Computed values

Crystal, Symmetry, measured, Method, Remark, Result
TeO2, Aea2, "TeO2 (P41212): formation enthalpy = -77.75 kcal/mol, or -1.124 eV/atom (298 K)", rVV10, -, heat of formation -0.94 eV per atom
LaPt4Ag, P-6m2, -, r2SCAN meta-GGA, -, heat of formation -0.71 eV per atom
CsAcOSe, R3m, -, DFT (PBEsol), -, heat of formation -2.09 eV per atom
MgHfZrAg, P4mm, -, r2SCAN+SOC, -, average volume per atom 21.0 Å³/atom
Sc2InN3, Pmmm, -, PET-OMAD-S (machine-learned potential), -, bulk modulus B0 192 GPa
Ta2RuAlN2, P4/nmm, -, HSE06 hybrid DFT, -, electronic density of states near the Fermi level (within about 0.4 eV) 0.270 states/eV per atom
AuAlS2, I-42d, -, mBEEF, -, average electron effective mass 0.21 m₀
Hf2ZnIn, P4/mmm, -, DFT (PBEsol), doubtful: two programs disagree under PBEsol, ρ × λ parallel to the c axis 31.95 10⁻¹⁶ Ω m²